Relaxed structures from a DFT study of these cases:
- an O vacancy with added H and Cl near the interface of SiO2 on Si(001) (model 2)
- an O vacancy near the interface of SiO2 on Si(001) (model 2)

They can include metastable forms and reference structures, such as a clean host or a free molecule. Learned potentials proposed many of the starting structures, and made any amorphous part.

A periodic cell (ClH7O83Si167, charge +2), relaxed in r2SCAN:
258
Lattice="12.1738 0 0 0 12.1738 0 0.0833 -0.0539 29.9199" pbc="T T T"
H 12.129 8.172 0.074
Si 9.059 6.929 0.197
Si 7.004 10.735 0.529
Si 4.109 5.242 0.664
O 7.848 7.907 0.687
Si 0.919 0.396 0.822
O 8.608 5.547 0.916
H 3.51 1.226 1.134
Si 10.058 2.991 1.092
O 3.871 6.791 1.078
Si 11.151 7.74 1.086
Si 4.899 1.75 1.214
Si 0.021 4.083 1.211
O 2.023 11.408 1.164
Si 10.891 11.63 1.267
Si 7.301 8.836 1.931
O 2.962 9.084 1.917
Si 6.132 0.038 2.208
Si 8.725 4.577 2.228
Si 1.122 2.323 2.303
Si 4.729 3.747 2.368
Si 3.532 7.637 2.425
Si 9.9 1.131 2.493
Si 12.043 6.051 2.459
Si 10.968 9.633 2.467
Si 2.494 10.553 2.469
Si 6.726 4.263 3.536
Si 5.58 7.991 3.53
Si 7.907 0.65 3.643
Si 9.006 9.178 3.638
Si 4.343 11.49 3.624
Si 2.949 2.994 3.678
Si 1.773 6.654 3.715
Si 10.261 5.448 3.823
Si 0.602 10.212 3.842
Si 11.628 1.81 3.876
Si 6.12 6.114 4.905
Si 3.665 1.153 4.984
Si 7.291 2.469 4.997
Si 9.621 7.333 5.046
Si 4.92 9.702 5.026
Si 8.467 10.983 5.031
Si 2.386 4.819 5.057
Si 0.019 12.094 5.137
Si 10.96 3.649 5.167
Si 1.204 8.41 5.171
Si 4.272 5.475 6.318
Si 1.871 0.57 6.416
Si 5.469 1.828 6.36
Si 9.088 3.036 6.431
Si 7.834 6.703 6.425
Si 11.472 7.883 6.445
Si 3.075 9.091 6.416
Si 6.68 10.361 6.426
Si 10.311 11.54 6.42
Si 0.6 4.272 6.492
Si 4.869 3.656 7.727
Si 6.071 0.01 7.76
Si 9.721 1.196 7.772
Si 1.238 2.399 7.78
Si 8.487 4.871 7.777
Si 12.132 6.085 7.826
Si 3.659 7.259 7.756
Si 7.258 8.527 7.788
Si 10.914 9.719 7.795
Si 2.447 10.914 7.778
Si 7.902 0.597 9.123
Si 11.563 1.796 9.123
Si 3.046 3.054 9.124
Si 6.661 4.257 9.139
Si 1.804 6.726 9.137
Si 5.431 7.921 9.147
Si 9.083 9.135 9.149
Si 0.596 10.343 9.126
Si 4.251 11.59 9.125
Si 10.293 5.471 9.166
Si 3.646 1.221 10.502
Si 7.284 2.402 10.478
Si 10.936 3.612 10.478
Si 2.42 4.882 10.473
Si 6.071 6.097 10.494
Si 9.703 7.316 10.506
Si 1.193 8.537 10.523
Si 4.817 9.756 10.49
Si 8.513 10.963 10.514
Si 12.177 12.149 10.514
Si 9.1 2.987 11.838
Si 0.571 4.276 11.816
Si 4.229 5.504 11.844
Si 6.644 10.4 11.813
Si 1.833 0.597 11.88
Si 5.47 1.811 11.868
Si 7.874 6.737 11.862
Si 11.51 7.961 11.868
Si 3.002 9.204 11.885
Si 10.357 11.549 11.891
Si 8.495 4.843 13.127
Si 1.235 2.464 13.162
Si 4.899 3.671 13.176
Si 12.083 6.092 13.159
Si 3.623 7.343 13.183
Si 7.268 8.615 13.176
Si 9.728 1.18 13.252
Si 10.954 9.747 13.325
Si 2.41 10.976 13.345
Si 6.022 12.141 13.257
Si 1.731 6.746 14.444
Si 11.601 1.882 14.535
Si 3.082 3.033 14.508
Si 6.708 4.297 14.548
Si 10.242 5.476 14.523
Si 5.458 7.987 14.517
Si 7.857 0.544 14.597
Si 9.033 9.238 14.614
Si 4.264 11.513 14.745
Si 0.595 10.371 14.758
Si 2.571 4.978 15.69
Si 7.415 2.467 15.837
Si 6.299 6.23 15.83
Si 9.295 7.207 15.789
Si 10.98 3.708 15.899
Si 12.138 0.147 16.029
Si 3.683 1.274 15.973
Si 1.13 8.386 16.022
Si 4.828 9.588 16.136
Si 8.45 11.002 16.159
O 7.804 6.728 16.421
H 10.778 9.648 16.826
Si 0.784 4.286 17.035
Si 11.106 8.193 17.001
Si 4.19 6.031 17.075
Si 5.596 2.006 17.208
Si 9.337 2.615 17.225
Si 10.09 0.27 17.278
Si 3.187 8.233 17.331
Si 1.857 0.69 17.361
Si 6.714 9.97 17.569
O 5.395 3.388 18.043
H 2.257 11.625 18.079
O 6.054 0.881 18.271
Si 1.573 2.711 18.535
Cl 0.596 5.762 18.497
O 11.056 7.931 18.61
O 9.054 3.379 18.661
Si 4.268 4.342 18.72
O 2.999 8.541 18.927
O 2.986 3.386 19.013
Si 6.018 11.637 19.043
O 9.841 10.156 19.247
Si 7.107 8.413 19.443
O 6.141 7.091 19.493
Si 10.463 11.635 19.451
O 4.521 11.427 19.628
O 8.649 7.927 19.703
Si 10.104 8.636 19.701
O 0.529 2.743 19.769
O 12.04 11.643 19.878
O 4.805 4.896 20.134
Si 8.891 3.218 20.274
O 7.077 11.702 20.27
Si 2.917 8.341 20.541
O 7.888 1.989 20.564
H 6.687 9.241 20.596
O 9.646 0.091 20.699
Si 5.308 6.331 20.686
O 2.298 0.017 20.793
O 10.342 2.897 20.9
O 8.247 4.509 21.01
O 4.001 7.231 21.038
O 1.401 7.98 20.959
Si 3.646 11.293 20.983
Si 8.111 0.473 21.072
O 10.928 8.674 21.071
Si 11.914 2.701 21.18
O 3.28 9.746 21.23
Si 0.73 12.068 21.203
O 0.123 1.262 21.813
O 11.725 6.366 21.801
Si 12.176 7.912 21.774
O 6.277 5.984 21.942
O 0.175 3.84 22.219
O 4.538 11.767 22.232
Si 7.326 4.795 22.331
O 0.662 10.926 22.316
H 7.91 0.327 22.514
O 6.579 3.419 22.776
Si 12.025 5.252 22.918
O 0.11 8.601 23.245
O 8.233 5.243 23.602
Si 12.217 10.185 23.598
O 1.155 5.752 23.71
Si 4.579 0.027 23.784
O 4.936 1.594 23.784
O 10.709 10.742 23.803
O 10.818 5.233 23.974
Si 6.102 2.643 24.12
O 3.126 11.913 24.436
Si 9.425 4.777 24.605
O 5.698 11.405 24.619
O 9.518 3.162 24.727
O 7.311 1.829 24.846
O 8.197 10.637 24.769
O 6.306 8.882 24.944
O 0.952 10.488 24.909
O 3.228 5.192 25.036
O 5.59 6.355 24.958
Si 9.716 11.089 25.033
O 5.5 3.746 25.125
O 9.656 0.529 25.248
Si 1.642 5.379 25.188
Si 6.713 10.393 25.336
Si 8.816 1.902 25.448
Si 4.737 5.099 25.515
Si 2.383 10.97 25.509
O 0.962 3.955 25.613
Si 6.046 7.603 25.877
O 3.315 9.7 25.884
O 9.229 5.454 26.07
O 1.261 6.599 26.192
O 10.29 10.171 26.236
O 2.904 2.407 26.562
O 7.39 7.245 26.702
O 0.442 1.536 26.828
Si 1.375 2.886 26.764
O 4.871 7.91 26.946
O 2.149 11.732 26.914
O 8.755 2.223 27.033
O 6.656 10.539 26.974
H 3.629 2.666 27.14
O 4.726 5.17 27.135
Si 8.287 6.024 27.254
Si 3.727 8.985 27.285
O 12.011 8.488 27.504
Si 1.085 7.416 27.578
Si 11.121 9.859 27.572
Si 0.893 0.213 27.68
O 7.312 4.819 27.759
O 2.423 8.275 27.924
O 11.993 11.195 27.874
O 5.442 2.921 28.085
O 1.156 3.672 28.149
Si 5.779 4.515 28.152
O 5.488 0.292 28.27
O 4.4 10.048 28.327
Si 5.809 10.864 28.338
O 9.274 0.135 28.504
Si 8.865 1.705 28.538
O 9.15 6.592 28.515
O 0.911 6.269 28.735
O 9.999 9.763 28.773
Si 5.859 1.672 29.036
O 1.255 0.732 29.182
O 7.451 1.797 29.317
Si 1.312 4.78 29.286
O 9.873 2.624 29.412
O 5.5 5.119 29.622
Si 9.381 11.071 29.577
O 2.875 4.721 29.768

A periodic cell (ClH7O83Si167), relaxed in r2SCAN:
258
Lattice="12.1738 0 0 0 12.1738 0 0.0833 -0.0539 29.9199" pbc="T T T"
H 12.118 8.184 0.057
Si 9.068 6.951 0.21
Si 7.023 10.748 0.536
Si 4.111 5.245 0.668
O 7.849 7.934 0.659
Si 0.933 0.406 0.811
O 8.602 5.577 0.929
H 3.524 1.232 1.114
Si 10.063 3.009 1.089
O 3.859 6.796 1.056
Si 11.163 7.755 1.093
O 2.042 11.419 1.138
Si 4.909 1.76 1.218
Si 0.028 4.097 1.215
Si 10.906 11.641 1.252
Si 7.312 8.841 1.936
O 2.986 9.095 1.882
Si 6.143 0.052 2.209
Si 8.734 4.588 2.23
Si 1.133 2.331 2.294
Si 4.736 3.756 2.372
Si 3.538 7.645 2.413
Si 2.511 10.56 2.449
Si 9.919 1.147 2.476
Si 12.054 6.064 2.462
Si 10.989 9.654 2.463
Si 6.739 4.267 3.535
Si 5.586 7.992 3.505
Si 7.928 0.656 3.632
Si 9.028 9.183 3.618
Si 4.352 11.49 3.612
Si 2.956 2.997 3.679
Si 1.796 6.668 3.703
Si 10.273 5.452 3.82
Si 0.636 10.215 3.823
Si 11.645 1.807 3.869
Si 6.129 6.119 4.899
Si 3.677 1.155 4.975
Si 7.307 2.47 4.989
Si 9.636 7.343 5.042
Si 4.936 9.705 5.014
Si 8.488 10.987 5.014
Si 2.391 4.83 5.051
Si 0.049 12.099 5.12
Si 10.971 3.648 5.156
Si 1.22 8.421 5.165
Si 4.29 5.465 6.312
Si 1.891 0.553 6.413
Si 5.487 1.818 6.35
Si 9.112 3.025 6.424
Si 7.857 6.697 6.408
Si 11.499 7.876 6.431
Si 3.101 9.08 6.401
Si 6.702 10.349 6.404
Si 10.338 11.527 6.393
Si 0.617 4.259 6.485
Si 6.094 -0.001 7.74
Si 4.881 3.642 7.722
Si 3.679 7.258 7.747
Si 9.747 1.179 7.75
Si 1.251 2.386 7.769
Si 8.5 4.863 7.766
Si 12.141 6.077 7.817
Si 7.28 8.525 7.774
Si 10.935 9.717 7.776
Si 2.475 10.907 7.766
Si 7.935 0.563 9.098
Si 11.587 1.763 9.115
Si 3.065 3.016 9.123
Si 6.689 4.233 9.128
Si 1.831 6.698 9.124
Si 5.464 7.903 9.134
Si 9.113 9.114 9.132
Si 0.616 10.317 9.11
Si 4.279 11.558 9.113
Si 10.32 5.446 9.156
Si 7.314 2.364 10.449
Si 3.658 1.176 10.502
Si 10.948 3.581 10.465
Si 2.441 4.856 10.46
Si 6.096 6.083 10.482
Si 9.727 7.303 10.49
Si 1.218 8.521 10.504
Si 4.853 9.746 10.482
Si 8.536 10.941 10.503
Si 12.194 12.118 10.507
Si 5.514 1.75 11.83
Si 9.128 2.939 11.82
Si 0.604 4.224 11.794
Si 4.268 5.465 11.824
Si 6.68 10.361 11.82
Si 1.843 0.531 11.893
Si 7.915 6.71 11.852
Si 11.542 7.92 11.857
Si 3.031 9.171 11.867
Si 10.376 11.509 11.891
Si 4.951 3.61 13.12
Si 8.517 4.805 13.097
Si 12.117 6.045 13.131
Si 3.655 7.323 13.148
Si 1.25 2.415 13.153
Si 7.307 8.589 13.184
Si 9.743 1.144 13.253
Si 10.973 9.705 13.323
Si 6.04 12.106 13.263
Si 2.407 10.902 13.378
Si 3.158 2.953 14.43
Si 1.786 6.676 14.403
Si 11.621 1.83 14.535
Si 6.746 4.248 14.508
Si 10.281 5.41 14.484
Si 5.489 7.944 14.501
Si 7.876 0.51 14.603
Si 9.076 9.192 14.643
Si 4.266 11.476 14.748
Si 0.573 10.271 14.818
Si 2.677 4.889 15.583
Si 7.438 2.448 15.84
Si 6.311 6.176 15.794
Si 9.305 7.132 15.755
Si 11.036 3.675 15.897
Si 3.697 1.253 15.974
Si 12.156 0.107 16.053
Si 1.093 8.216 16.055
Si 4.83 9.549 16.11
Si 8.471 10.972 16.165
O 7.82 6.658 16.391
Si 0.883 4.353 16.922
Si 4.223 5.981 17.028
Si 5.608 2.005 17.192
Si 9.372 2.595 17.223
Si 11.138 7.552 17.168
Si 10.105 0.233 17.284
Si 3.196 8.167 17.289
Si 1.846 0.775 17.38
Si 6.703 9.982 17.549
H 0.912 5.618 17.695
O 5.366 3.35 18.079
O 10.909 8.877 18.101
H 2.243 11.747 18.16
O 6.084 0.883 18.255
Si 1.551 2.852 18.525
Cl 10.885 6.043 18.632
O 9.055 3.323 18.677
Si 4.28 4.363 18.726
O 3.04 8.507 18.891
Si 6.054 11.656 19.044
O 2.959 3.481 19.091
Si 7.176 8.441 19.362
O 6.244 7.097 19.473
O 8.749 7.994 19.478
Si 10.105 8.877 19.515
Si 10.42 11.784 19.517
O 4.554 11.441 19.636
O 0.459 2.901 19.733
O 9.617 10.389 19.677
O 12.01 11.721 19.901
O 4.856 4.945 20.122
Si 8.872 3.291 20.29
O 7.107 11.792 20.276
Si 2.969 8.341 20.501
H 6.832 9.237 20.566
O 9.669 0.449 20.681
O 7.802 2.133 20.654
Si 5.383 6.374 20.662
O 11.126 8.605 20.71
O 2.315 0.084 20.774
O 1.5 7.846 20.942
O 10.322 3.065 20.971
O 8.229 4.611 20.984
O 4.112 7.315 21.023
Si 3.639 11.319 20.959
Si 8.098 0.606 21.083
Si 0.744 -0.01 21.184
Si 11.901 2.813 21.169
O 3.206 9.783 21.171
Si 12.218 7.896 21.643
O 0.147 1.37 21.77
O 11.686 6.39 21.816
O 6.297 6.047 21.963
O 0.219 3.9 22.242
O 4.526 11.745 22.231
Si 7.342 4.854 22.333
O 0.683 11.051 22.325
H 7.926 0.377 22.52
O 6.589 3.486 22.797
Si 12.035 5.301 22.941
O 0.069 8.673 23.075
Si 12.221 10.226 23.537
O 8.269 5.285 23.597
O 4.964 1.599 23.744
O 1.161 5.828 23.722
Si 4.587 0.034 23.771
O 10.712 10.772 23.777
O 10.846 5.257 24.017
Si 6.106 2.667 24.111
O 3.133 11.934 24.431
Si 9.439 4.8 24.614
O 5.703 11.412 24.613
O 9.522 3.183 24.718
O 7.314 1.855 24.842
O 8.203 10.653 24.755
O 6.323 8.889 24.945
O 0.97 10.451 24.858
O 3.242 5.249 25.027
O 5.628 6.353 24.972
Si 9.723 11.108 25.016
O 5.471 3.741 25.126
O 9.658 0.548 25.234
Si 1.656 5.422 25.19
Si 6.723 10.405 25.334
Si 8.821 1.923 25.443
Si 4.745 5.112 25.521
Si 2.381 10.971 25.482
O 0.99 3.986 25.594
Si 6.063 7.614 25.884
O 3.325 9.713 25.87
O 9.228 5.467 26.08
O 1.27 6.628 26.206
O 10.306 10.181 26.207
O 2.918 2.454 26.561
O 7.402 7.267 26.72
O 0.455 1.567 26.811
Si 1.384 2.921 26.759
O 4.872 7.923 26.934
O 2.129 11.74 26.878
O 8.767 2.243 27.024
O 6.673 10.553 26.967
O 4.725 5.181 27.139
H 3.632 2.667 27.172
Si 8.292 6.036 27.271
Si 3.739 9.009 27.278
O 12.021 8.517 27.5
Si 1.095 7.444 27.594
Si 11.12 9.883 27.561
Si 0.893 0.237 27.665
O 7.307 4.831 27.752
O 11.982 11.228 27.846
O 2.432 8.311 27.923
O 5.438 2.931 28.082
O 1.141 3.712 28.131
Si 5.777 4.523 28.159
O 5.516 0.308 28.259
O 4.418 10.074 28.308
Si 5.837 10.88 28.346
O 9.27 0.157 28.494
Si 8.874 1.728 28.536
O 9.163 6.594 28.523
O 0.935 6.295 28.744
O 9.991 9.79 28.747
Si 5.867 1.687 29.042
O 1.27 0.743 29.161
O 7.46 1.838 29.306
Si 1.319 4.795 29.295
O 9.886 2.648 29.397
O 5.506 5.128 29.624
Si 9.385 11.095 29.578
O 2.891 4.714 29.746

A periodic cell (ClH7O83Si167, charge +1, net moment 1 μB), relaxed in r2SCAN:
258
Lattice="12.1738 0 0 0 12.1738 0 0.0833 -0.0539 29.9199" pbc="T T T"
H 12.114 8.174 0.056
Si 9.057 6.944 0.213
Si 7.036 10.746 0.547
Si 4.105 5.238 0.659
O 7.841 7.931 0.66
Si 0.93 0.406 0.817
O 8.589 5.573 0.938
O 3.861 6.79 1.048
H 3.52 1.224 1.117
Si 10.058 3.003 1.089
Si 11.155 7.748 1.089
O 2.039 11.416 1.132
Si 4.906 1.753 1.21
Si 0.02 4.087 1.212
Si 10.908 11.64 1.258
Si 7.31 8.836 1.939
O 2.977 9.088 1.875
Si 6.143 0.05 2.207
Si 8.728 4.581 2.231
Si 1.129 2.329 2.296
Si 4.734 3.75 2.362
Si 3.534 7.639 2.402
Si 2.507 10.554 2.441
Si 9.915 1.144 2.479
Si 12.048 6.058 2.456
Si 10.986 9.648 2.46
Si 6.733 4.26 3.53
Si 5.58 7.99 3.498
Si 7.924 0.653 3.63
Si 9.026 9.177 3.617
Si 4.347 11.485 3.6
Si 2.955 2.997 3.67
Si 1.79 6.664 3.693
Si 10.27 5.447 3.817
Si 0.63 10.213 3.817
Si 11.642 1.804 3.869
Si 6.123 6.115 4.888
Si 3.67 1.149 4.959
Si 7.302 2.466 4.983
Si 2.388 4.828 5.041
Si 9.633 7.339 5.039
Si 4.93 9.703 5.004
Si 8.482 10.983 5.009
Si 0.04 12.095 5.118
Si 10.968 3.645 5.152
Si 1.215 8.418 5.156
Si 5.478 1.809 6.332
Si 4.287 5.466 6.298
Si 1.887 0.553 6.401
Si 9.107 3.021 6.415
Si 7.849 6.691 6.397
Si 11.496 7.874 6.424
Si 3.095 9.082 6.389
Si 6.694 10.347 6.395
Si 10.327 11.527 6.391
Si 0.616 4.258 6.477
Si 6.085 -0.002 7.729
Si 4.873 3.634 7.696
Si 3.673 7.26 7.731
Si 9.73 1.18 7.75
Si 1.246 2.383 7.76
Si 8.494 4.857 7.753
Si 12.139 6.074 7.807
Si 7.269 8.52 7.759
Si 10.931 9.717 7.768
Si 2.475 10.911 7.755
Si 7.913 0.568 9.099
Si 11.577 1.763 9.103
Si 3.064 3.017 9.104
Si 6.679 4.213 9.1
Si 10.316 5.441 9.141
Si 1.83 6.7 9.108
Si 5.452 7.906 9.122
Si 9.102 9.108 9.111
Si 0.615 10.327 9.095
Si 4.277 11.562 9.106
Si 2.439 4.855 10.44
Si 6.077 6.058 10.431
Si 3.662 1.188 10.49
Si 7.285 2.367 10.463
Si 10.935 3.576 10.455
Si 9.718 7.299 10.466
Si 1.224 8.53 10.48
Si 4.852 9.753 10.478
Si 8.523 10.934 10.479
Si 12.191 12.124 10.497
Si 9.119 2.923 11.816
Si 0.598 4.229 11.768
Si 4.27 5.455 11.8
Si 7.888 6.668 11.788
Si 11.541 7.94 11.818
Si 6.685 10.36 11.819
Si 1.845 0.561 11.87
Si 5.483 1.765 11.867
Si 3.026 9.185 11.859
Si 10.361 11.498 11.86
Si 1.243 2.437 13.144
Si 8.486 4.793 13.07
Si 12.122 6.07 13.076
Si 3.68 7.319 13.107
Si 7.287 8.521 13.116
Si 9.73 1.11 13.237
Si 4.905 3.636 13.172
Si 10.965 9.708 13.298
Si 2.408 10.947 13.349
Si 6.058 12.11 13.273
Si 1.793 6.717 14.334
Si 10.28 5.428 14.403
Si 11.609 1.809 14.49
Si 3.083 3.018 14.505
Si 6.748 4.223 14.529
Si 5.495 7.929 14.487
Si 7.902 0.484 14.635
Si 9.059 9.07 14.554
Si 4.267 11.492 14.73
Si 0.555 10.366 14.776
Si 2.582 5.003 15.671
Si 10.963 3.668 15.767
Si 6.327 6.169 15.79
Si 9.331 7.073 15.77
Si 7.473 2.431 15.883
Si 1.187 8.341 15.913
Si 3.74 1.279 15.962
Si 8.308 10.743 16.026
Si 0.045 0.199 16.086
Si 4.805 9.545 16.083
O 7.846 6.627 16.41
Si 0.734 4.26 16.885
H 9.499 11.171 16.861
Si 4.233 6.024 17.045
Si 11.35 7.589 16.966
Si 5.63 1.996 17.2
Si 9.387 2.768 17.258
Si 3.199 8.205 17.281
Si 1.93 0.791 17.375
Si 6.648 9.905 17.546
Si 10.51 0.738 17.615
O 5.381 3.348 18.075
O 6.041 0.84 18.249
O 11.197 8.586 18.22
H 2.261 11.773 18.198
Cl 12.131 5.858 18.261
Si 1.561 2.837 18.529
O 9.092 3.629 18.645
Si 4.309 4.382 18.705
O 3.01 8.548 18.873
O 2.948 3.551 19.012
Si 6.052 11.614 19.037
O 8.859 7.937 19.312
Si 7.267 8.376 19.327
O 9.745 10.377 19.343
O 6.314 7.06 19.511
Si 10.194 8.847 19.466
Si 10.493 11.789 19.638
O 4.571 11.385 19.661
O 0.538 2.943 19.775
O 4.876 4.927 20.113
O 12.052 11.58 20.07
Si 8.914 3.324 20.237
O 7.128 11.746 20.246
O 7.919 2.063 20.4
Si 2.957 8.34 20.485
H 7.056 9.192 20.545
Si 5.397 6.352 20.67
O 2.362 0.07 20.816
O 11.052 8.656 20.798
O 9.652 0.203 20.892
O 10.353 2.959 20.874
O 1.466 7.875 20.901
O 4.106 7.293 20.963
Si 3.672 11.286 20.999
Si 8.08 0.593 21.062
O 8.268 4.562 21.053
Si 11.925 2.8 21.178
O 3.217 9.754 21.198
Si 0.81 -0.034 21.287
Si 12.209 7.928 21.661
O 0.191 1.371 21.779
O 11.689 6.41 21.792
O 6.285 5.994 21.979
O 0.152 3.911 22.255
O 4.566 11.697 22.266
Si 7.325 4.798 22.366
H 7.744 0.561 22.485
O 0.8 11.102 22.492
O 6.587 3.398 22.752
Si 11.996 5.325 22.941
O 0.114 8.685 23.092
Si 0.087 10.22 23.621
O 8.2 5.228 23.66
O 1.121 5.836 23.73
Si 4.595 -0.002 23.809
O 4.95 1.568 23.771
O 10.743 10.753 23.811
O 10.78 5.297 23.98
Si 6.102 2.634 24.107
O 3.137 11.882 24.451
Si 9.42 4.776 24.636
O 9.548 3.161 24.717
O 5.721 11.406 24.659
O 7.321 1.85 24.845
O 8.214 10.624 24.764
O 3.223 5.22 24.989
O 5.59 6.359 24.963
O 6.313 8.879 24.959
O 0.979 10.395 24.967
Si 9.731 11.088 25.035
O 5.48 3.751 25.078
O 9.658 0.529 25.235
Si 1.642 5.414 25.188
Si 8.831 1.908 25.446
Si 6.738 10.383 25.363
Si 4.724 5.1 25.498
Si 2.404 10.944 25.541
O 0.961 3.984 25.589
Si 6.057 7.596 25.89
O 3.358 9.696 25.922
O 9.243 5.429 26.106
O 1.29 6.622 26.211
O 10.306 10.167 26.231
O 2.917 2.478 26.514
Si 1.379 2.913 26.745
O 7.412 7.235 26.692
O 0.463 1.551 26.804
O 2.164 11.746 26.92
O 8.774 2.233 27.024
O 4.893 7.893 26.973
O 6.694 10.521 26.995
O 4.703 5.148 27.115
H 3.621 2.629 27.154
Si 8.286 6.011 27.276
Si 3.76 8.977 27.325
O 12.034 8.506 27.51
Si 1.104 7.43 27.605
Si 11.134 9.872 27.577
Si 0.902 0.234 27.676
O 7.29 4.811 27.741
O 11.999 11.217 27.851
O 2.445 8.282 27.955
O 5.428 2.906 28.066
O 1.147 3.692 28.127
Si 5.758 4.5 28.14
O 5.517 0.283 28.261
O 4.441 10.039 28.356
Si 5.852 10.858 28.37
O 9.275 0.146 28.494
Si 8.874 1.716 28.536
O 9.146 6.579 28.529
O 0.92 6.274 28.743
O 10.009 9.781 28.766
Si 5.863 1.669 29.033
O 1.259 0.757 29.171
O 7.455 1.824 29.298
Si 1.31 4.776 29.292
O 9.88 2.64 29.4
O 5.488 5.112 29.603
Si 9.395 11.089 29.583
O 2.878 4.703 29.753
